First-principles data

Compound  System  Method  Si-O distance (bond to the leaving group) [Å]  Si-F distance (new bond) [Å]  Angle between the new bond and the bond to the leaving group [degrees]
intermediate in the aqueous cleavage of the Si-O bond of Si(OH)3-OSi(CH3)3 (a cluster model of a silylated oxide or low-k film) by HF2⁻  3 further explicit waters, etchant at 1 mol/L, associative path; at this point: adduct  B3LYP-D4/C-PCM  1.864  1.713  179